Task: estimate the PBEsol on HSE06 geometries result for a Ca–C defect pair (Ca(Al)–C(Al)) in α-Al2O3 in R-3c (charge -3, spin 1/2, about C1 symmetry, nucleus: O with 1 C at 1.41 Å, 2 Al at 1.85 to 1.92 Å and 1 Ca at 2.12 Å, 1.41 Å from the atom with the most spin).
Answer: isotropic ¹⁷O hyperfine coupling a -10.3 MHz, axial ¹⁷O hyperfine coupling b (A∥ = a + 2b) -11.1 MHz, quadrupole coupling eQVzz/h of ¹⁷O -7.33 MHz and net spin on the atom (in its Voronoi cell) 0.066 electrons

Task: estimate the RPBE on rescaled rev-vdW-DF2 geometries result for Pd substituting for one Co atom at a depth of 4.3 Å in Co/Si-terminated CoSi(100) (remark: the same calculation in rev-vdW-DF2 missed its lab check on pure metals; the clean slab may be magnetic).
Answer: substitution energy (Pd taken from solid Pd, Co returned to ferromagnetic solid Co) 0.71 eV

Q: What does rev-vdW-DF2 give for SiH3 on acac-precovered Mo(110) (1.7 acac/nm²) (1.75 nm² cell, acac: acetylacetonate) (remark: this method missed its lab check on clean surfaces; an adsorbed state may be short-lived; the search may have missed a lower arrangement of the layer)?
A: The formation energy (against SiH4(g) and H2(g)) is -2.13 eV.

Task: estimate the r2SCAN+rVV10 result for the etch step (*N)2(*NH)Si(CF3) + H2O(g) → (*N)2(*NH)Si(OH) + CHF3(g) (H2O replacing CF3) on β-Si3N4(0001) with 6.0 NH2 and 6.0 NH per nm² (1.50 nm² cell).
Answer: highest occupied level of the slab (before the step, relative to vacuum) -4.63 eV, lowest unoccupied level of the slab (before the step, relative to vacuum) -0.63 eV, highest occupied level of the slab (after the step, with any gaseous product gone, relative to vacuum) -4.49 eV and lowest unoccupied level of the slab (after the step, with any gaseous product gone, relative to vacuum) -0.58 eV

Task: estimate the r2SCAN ΔSCF result for a W–Sr defect pair (W(Hf)–Sr(Hf)) in monoclinic HfO2 (charge 0, atom: O with 1 W at 1.83 Å, 1 Hf at 2.21 Å and 1 Sr at 2.49 Å, 1.8 Å from the defect) (remark: such values missed their lab check).
Answer: core-level O 1s binding-energy shift (relative to the same site in the perfect crystal) 0.64 eV, core-level O 1s binding-energy shift (relative to the mean over O's sites in the perfect crystal) 0.40 eV, initial-state part of the O 1s shift (relative to the same site in the perfect crystal) 1.12 eV and final-state (screening) part of the O 1s shift (relative to the same site in the perfect crystal) -0.48 eV

Task: estimate the HSE06 on r2SCAN geometries result for an O atom (bonded to 4 In at 2.09 to 2.24 Å) in amorphous In-Ga-Zn oxide (In:Ga:Zn = 10:1:1) (defect-free, quenched sample 6) (remark: such values missed their lab check; a learned potential made the glass).
Answer: quadrupole coupling C_Q of ¹⁷O 3.40 MHz

Q: What does harmonic transition-state theory on rev-vdW-DF2 give for the reaction RhCl(CO)2* → Rh(CO)2* + Cl* on Si-terminated MnP-type RhSi(011) (axes b < a < c) precovered with 7.6 Cl per nm² (1.58 nm² cell) (remark: this method missed its lab check on clean surfaces' barriers; the layer rearranges into a higher form than its reference, and a lower one may exist; an adsorbed state may be short-lived; may be too fast, as any rise to the separated fragments isn't counted)?
A: The log10 of the forward rate constant in s⁻¹ (200 °C) is 11.9, the log10 of the forward rate constant in s⁻¹ (300 °C) is 12.2 and the log10 of the forward rate constant in s⁻¹ (400 °C) is 12.3.

Q: What does HSE06 on r2SCAN geometries give for an O atom (bonded to 1 In and 2 Ga at 1.85 to 2.16 Å) in amorphous indium gallium oxide with an atomic In:Ga ratio of 1:2 (defect-free, quenched sample 5) (remark: such values missed their lab check; a learned potential made the glass)?
A: The quadrupole coupling C_Q of ¹⁷O is 5.75 MHz.

Task: estimate the r2SCAN on HSE06 geometries result for Ca on Zr's site next to Cl on O's site in monoclinic ZrO2 in P21/c (charge 0, spin 1/2, on the O site with 3 Zr at a mean 2.09 Å, about C1 symmetry, nucleus: Cl with 3 O at 2.43 to 2.68 Å, 3 Zr at 2.48 to 2.87 Å and 1 Ca at 2.59 Å, part of the defect, 2.43 Å from the atom with the most spin) (remark: this charge is never the stable one; the isotropic part lacks core polarization; in a test radical the isotropic part was over 25% off the all-electron value).
Answer: isotropic ³⁵Cl hyperfine coupling a 57.9 MHz and axial ³⁵Cl hyperfine coupling b (A∥ = a + 2b) 29.0 MHz

Task: estimate the r2SCAN meta-GGA result for a Zn atom (bonded to 4 O; 3.64 Å from the defect) at interstitial H (charge -1; as a hydroxyl; nearest metals Ga at 2.5 Å, Zn at 2.5 Å, In at 3.0 Å, In at 3.0 Å and Ga at 3.0 Å) in amorphous In-Ga-Zn oxide (In:Ga:Zn = 1:3:6) (remark: such values missed their lab check; a learned potential made the glass; it may ionize in a larger cell; metals trap two of the electrons, and in HSE06 such forms are almost never as stable as charge +1; the sign means little, as η is near 1).
Answer: quadrupole coupling C_Q of ⁶⁷Zn -12.7 MHz and field-gradient asymmetry η 0.91

Task: estimate the HSE06 hybrid DFT result for Tc on Al's site in wurtzite AlN in P63mc (charge -2, spin 2, about Cs symmetry, nucleus: N with 3 Al at 1.81 to 1.82 Å and 1 Tc at 2.28 Å, 2.28 Å from the atom with the most spin, mean of 2 alike).
Answer: principal ¹⁴N hyperfine value (smallest in size) 2.62 MHz, principal ¹⁴N hyperfine value (middle in size) 3.57 MHz, principal ¹⁴N hyperfine value (largest in size) 4.05 MHz and core-polarization part of the isotropic ¹⁴N hyperfine coupling -0.76 MHz

Q: What does r2SCAN+rVV10 give for FE KNbO3 (tetragonal, P4mm, (001) orientation) contacted on both sides by TiN(001) electrodes shorted together (17 cation planes thick, ending in KO, rock-salt TiN strained to fit the film, started as one domain, polarity named as it started, planes counted from the interface that the polarization points away from) (remark: not checked against measurements; the electrode is strained by up to 6.0%; the film split into two opposed domains, so its polarization and field are only means)?
A: The density of states at the Fermi level in cation plane 1 is 0.015 per eV per cation, the density of states at the Fermi level in cation plane 2 is 0.52 per eV per cation, the density of states at the Fermi level in cation plane 3 is 0.0055 per eV per cation, the density of states at the Fermi level in cation plane 4 is 0.38 per eV per cation, the density of states at the Fermi level in cation plane 5 is 0.0055 per eV per cation and the density of states at the Fermi level in cation plane 6 is 0.47 per eV per cation.

Q: What does r2SCAN meta-GGA give for an O atom (bonded to 1 In and 2 Ga; 2.58 Å from the defect) at an O vacancy holding two H (charge 0; as two H on metals; the missing O was bonded to 2 In, 1 Ga and 1 Zn; nearest metals In at 2.0 Å, Ga at 2.3 Å, Zn at 2.6 Å, In at 2.6 Å and Zn at 3.5 Å) in a-InGaZnO4 (low density, 4.75 g/cc) (remark: not checked against measurements; a learned potential made the glass; includes a lasting rearrangement of the glass; with the core hole its sign may differ)?
A: The initial-state O 1s binding-energy shift (relative to its element's mean in the defect-free film) is 0.29 eV and the initial-state O 1s binding-energy shift (relative to the same atom without the defect) is 0.29 eV.

Task: estimate the rev-vdW-DF2 result for the band of the O-H stretch of weakly hydrogen-bonded OH bonded to Si (one mode per cell) at the reacting site after the step O-H* + O-Hf(NEtMe)3* → (O)2Hf(NEtMe)2* + HNEtMe (earlier: Hf(NEtMe)4 binds at O-H and loses NEtMe as HNEtMe) on OH-terminated amorphous SiO2 (4.1 OH nm⁻²) (1.5 nm² cell) (remark: one small patch, and a learned potential made the glass; the product may have lower forms).
Answer: mean length of the stretching bonds 0.976 Å

Q: What does r2SCAN-D4/SMD//B3LYP-D4 give for the aqueous oxidation of the Si-H bond in SiH3-H by H2O2 with HF (3 further explicit waters, etchant at 1 mol/L, its parts already together, one-step oxidation) (remark: this method missed its lab check)?
A: The Gibbs energy of the reactant complex relative to the separated reactants (25 °C) is 24.9 kJ/mol, the Gibbs energy of the transition state relative to the separated reactants (Si-O forms, H-O forms, Si-H breaks, O-O breaks and 4 H transfers, 25 °C) is 98.9 kJ/mol and the Gibbs energy of the product complex relative to the separated reactants (25 °C) is -402.6 kJ/mol.

Q: What does r2SCAN + T-matrix and Boltzmann transport give for interstitial Cu in MgO in Fm-3m (charge +2, 1 unpaired electron, no free-carrier scattering, 1e20 defects/cm³) (remark: this method missed its lab check on dopants that give free carriers; the defect's scattering is probably a little low; leaves out scattering by the defect's spin or reorientation; may not be converged in the phonon mesh)?
A: The lattice thermal conductivity at 300 K (with only the defect's force-constant change, as if it had no mass) is 30.6 W/(m K).